Computed values

We ran LDA on trigonal Y$_{3}$Ag$_{2}$Al (space group P$\bar{3}$m1, trigonal) and found that its formation energy per atom is -0.40 eV per atom.

We ran r2SCAN on orthorhombic PbSnS$_{2}$ (space group Amm2, orthorhombic) (remark: doubtful: it includes the strain energy of another functional's geometry) and found that its formation energy per atom is -0.58 eV per atom.

We ran r2SCAN on rhombohedral Ba$_{2}$OsBiO$_{6}$ (space group R$\bar{3}$, rhombohedral) (at a pressure of 1.5 GPa) (remark: not the ground state) and found that its max. atomic spin moment m$_{s}$ is 1.623 Bohr magnetons.

We ran PBEsol on rhombohedral MgAl$_{2}$TiO$_{6}$ (space group R3, rhombohedral) and found that its minimum optical phonon frequency ω$_{min}$ at the Γ point (imaginary modes negative) is 241.8 cm^-1.

When Co3N (space group P6322) (-1.5% biaxial strain in the (11-20) plane) is calculated with MS1, the electronic density of states near the Fermi level (within about 0.2 eV) is 0.562 states/eV per atom, the spin polarization ratio near the Fermi energy is -12.80 % and the max. atomic spin moment m$_{s}$ is 1.120 Bohr magnetons.

We ran r2SCAN on half-Heusler TiIrSb (remark: without LO-TO splitting) and found that its ω$_{max}$(Γ) is 231 cm^-1.

When rhombohedral CdB$_{2}$PbO$_{6}$ (space group R$\bar{3}$, rhombohedral) (+1.2% (10$\bar{1}$0) biaxial strain) is calculated with r2SCAN, the E(ε) − E(0) is 1.991 meV per atom and the direction-averaged in-plane stress σ$_{ip}$ (positive for tension) is 2.324 GPa.

We ran vdW-DF3-opt2 on trigonal RbKAg$_{2}$Te$_{2}$ (space group P$\bar{3}$m1, trigonal) (remark: without LO-TO splitting) and found that its ω$_{max}$(Γ) is 139 cm^-1.

We ran DSH on orthorhombic Sn$_{3}$MgO$_{4}$ (space group Amm2, orthorhombic) and found that its computed minimum direct energy gap is 3.351 eV.

Measurements on HfS2 (hexagonal, P-3m1) find a density of 6.03 g/cm³ (theoretical density). We ran r2SCAN+D3(BJ) on HfS2 (space group R-3m) and found that its cell parameter a is 3.633 Å, its c is 18.00 Å, its density is 5.877 g/cm3 and its avg. NN distance r$_{NN}$ is 2.541 Å.

We ran HSE06 on monoclinic SnSiGe$_{4}$N$_{8}$ (space group Pm, monoclinic) and found that its computed E$_{gap}$ is 3.45 eV.

When rhombohedral KNbO3 (space group R3m) (+2% biaxial strain in the (11-20) plane, other dimensions held) is calculated with PBEsol, the computed minimum direct energy gap is 3.277 eV.

We ran TPSS on monoclinic Hf$_{3}$SnO$_{8}$ (space group P2, monoclinic) (remark: doubtful: it includes the strain energy of another functional's geometry) and found that its formation energy per atom is -3.13 eV per atom.

We ran LDA on Ag4HClBr2 (space group P2/m) (remark: doubtful: it includes the strain energy of another functional's geometry) and found that its formation energy per atom is -0.27 eV per atom.

We ran HSE06 on monoclinic Ta$_{2}$VFeCo$_{2}$ (space group C2/m, monoclinic) and found that its minimum optical phonon frequency ω$_{min}$ at the Γ point (imaginary modes negative) is 89.38 cm^-1.

When triclinic MgZn$_{2}$In$_{2}$Se$_{6}$ (space group P1, triclinic) (under biaxial strain of +2% in the (100) plane, other dimensions fixed) is calculated with HSE06, the computed minimum direct energy gap is 1.893 eV, the E(ε) − E(0) is 5.612 meV per atom and the direction-averaged in-plane stress σ$_{ip}$ (positive for tension) is 1.602 GPa.